Ni4CoSi5 (Cmmm); PBEsol; ρ_calc 6.640 g/cc; mean NN distance 2.395 Å; lattice constant a 3.949 Å; unit cell dimension b 19.82 Å; unit-cell parameter c 2.774 Å; average nearest-neighbor distance around Si (CN = 8) 2.416 Å
Na4SeSO8 (F222); r2SCAN; ρ_calc 2.984 g/cc; mean NN distance 1.783 Å; lattice constant a 5.987 Å; unit cell dimension b 9.914 Å; unit-cell parameter c 12.41 Å; average nearest-neighbor distance around Se (CN = 4) 1.645 Å
InGa2Al3P6 (Cm); PBEsol; ρ_calc 3.417 g/cc; mean NN distance 2.370 Å; lattice constant a 14.52 Å; unit cell dimension b 3.900 Å; unit-cell parameter c 9.292 Å; lattice parameter β (conventional cell) 105.8 deg
Pt6GeSi5 (Pm); PBE; ρ_calc 12.68 g/cc; mean NN distance 2.457 Å; lattice constant a 6.091 Å; unit cell dimension b 3.483 Å; unit-cell parameter c 8.544 Å; lattice parameter β (conventional cell) 91.25 deg
BiY3Cl12 (Im-3m); r2SCAN; ρ_calc 2.516 g/cc; mean NN distance 2.630 Å; lattice constant a 10.60 Å; average nearest-neighbor distance around Bi (CN = 6) 2.687 Å; average nearest-neighbor distance around Y (CN = 6) 2.636 Å
tetragonal perovskite strontium hafnate; PBE; ρ_calc 7.504 g/cc; mean NN distance 2.194 Å; lattice constant a 5.779 Å; unit-cell parameter c 8.325 Å; average nearest-neighbor distance around Hf (CN = 6) 2.085 Å; vs experiment: SrHfO3 (perovskite): density 7.74 g/cm³ (from unit-cell volume)
Sr3CaZn2W2O12 (P1); LDA; ρ_calc 6.933 g/cc; mean NN distance 2.032 Å; lattice constant a 5.506 Å; unit cell dimension b 5.548 Å; unit-cell parameter c 7.788 Å; average nearest-neighbor distance around Sr (CN = 8) 2.601 Å
Zr3Si3N8 (R3); PBEsol; ρ_calc 4.786 g/cc; mean NN distance 1.808 Å; lattice constant a 9.183 Å; unit-cell parameter c 6.698 Å; average nearest-neighbor distance around Zr (CN = 4) 2.102 Å
HgCaP (P-62m); PBEsol; ρ_calc 6.867 g/cc; mean NN distance 2.864 Å; lattice constant a 7.429 Å; unit-cell parameter c 4.123 Å; average nearest-neighbor distance around P (CN = 9) 2.940 Å
Zr3Hf3C2N4 (Amm2); PBE; ρ_calc 10.08 g/cc; mean NN distance 2.283 Å; lattice constant a 4.598 Å; unit cell dimension b 4.600 Å; unit-cell parameter c 13.85 Å; average nearest-neighbor distance around Zr (CN = 6) 2.309 Å
TiHfSr2O6 (I4/m); PBEsol; ρ_calc 6.551 g/cc; mean NN distance 2.098 Å; lattice constant a 5.601 Å; unit-cell parameter c 8.042 Å; average nearest-neighbor distance around Ti (CN = 6) 1.961 Å; average nearest-neighbor distance around Hf (CN = 6) 2.058 Å
Bi3SbS2Se4 (Cm); r²SCAN+D3(BJ); ρ_calc 6.805 g/cc; mean NN distance 2.801 Å; lattice constant a 19.32 Å; unit cell dimension b 4.067 Å; unit-cell parameter c 7.063 Å; lattice parameter β (conventional cell) 96.94 deg
CdMgTeS (Cm); PBE; ρ_calc 4.168 g/cc; mean NN distance 2.583 Å; lattice constant a 7.608 Å; unit cell dimension b 13.12 Å; unit-cell parameter c 7.096 Å; lattice parameter β (conventional cell) 90.11 deg
ScBiO2S (Cmcm); PBEsol; ρ_calc 6.701 g/cc; mean NN distance 2.302 Å; lattice constant a 5.262 Å; unit cell dimension b 11.49 Å; unit-cell parameter c 5.212 Å; average nearest-neighbor distance around Bi (CN = 4) 2.308 Å
Zn2Ge2As3P (C2); r2SCAN; ρ_calc 5.053 g/cc; mean NN distance 2.386 Å; lattice constant a 12.40 Å; unit cell dimension b 5.626 Å; unit-cell parameter c 5.605 Å; lattice parameter β (conventional cell) 116.6 deg
Cd2MgHgS2Te2 (Cm); r2SCAN; ρ_calc 5.387 g/cc; mean NN distance 2.629 Å; lattice constant a 7.577 Å; unit cell dimension b 13.12 Å; unit-cell parameter c 14.30 Å; lattice parameter β (conventional cell) 90.17 deg
ZrTi3S8 (Cm); PBEsol; ρ_calc 3.353 g/cc; mean NN distance 2.335 Å; lattice constant a 11.31 Å; unit cell dimension b 4.835 Å; unit-cell parameter c 9.788 Å; lattice parameter β (conventional cell) 114.7 deg
NbWMo2S8 (Pmm2); PBE+D3(BJ); ρ_calc 5.719 g/cc; mean NN distance 2.409 Å; lattice constant a 3.191 Å; unit cell dimension b 11.93 Å; unit-cell parameter c 5.532 Å; average nearest-neighbor distance around W (CN = 6) 2.410 Å
MoWTa (Cmmm); r2SCAN; ρ_calc 15.50 g/cc; mean NN distance 2.749 Å; lattice constant a 4.551 Å; unit cell dimension b 13.54 Å; unit-cell parameter c 3.204 Å; average nearest-neighbor distance around W (CN = 8) 2.777 Å
In3GaAsN3 (Pm); PBEsol; ρ_calc 6.532 g/cc; mean NN distance 2.143 Å; lattice constant a 8.612 Å; unit cell dimension b 3.533 Å; unit-cell parameter c 8.914 Å; lattice parameter β (conventional cell) 95.45 deg
ordered Sn0.5Si0.5O2 (P321); PBEsol; ρ_calc 2.965 g/cc; mean NN distance 1.751 Å; lattice constant a 5.336 Å; unit-cell parameter c 9.576 Å; average nearest-neighbor distance around Sn (CN = 4) 1.933 Å
AlGaScInO6 (Cm); PBE; ρ_calc 4.791 g/cc; mean NN distance 1.882 Å; lattice constant a 12.99 Å; unit cell dimension b 3.200 Å; unit-cell parameter c 6.008 Å; lattice parameter β (conventional cell) 101.9 deg
HfTiSi6O16 (C2); PBEsol; ρ_calc 2.557 g/cc; mean NN distance 1.640 Å; lattice constant a 16.73 Å; unit cell dimension b 7.538 Å; unit-cell parameter c 7.490 Å; lattice parameter β (conventional cell) 116.5 deg
ScLuY2O6 (R3); PBE; ρ_calc 6.008 g/cc; mean NN distance 2.155 Å; lattice constant a 5.655 Å; average nearest-neighbor distance around Sc (CN = 6) 2.160 Å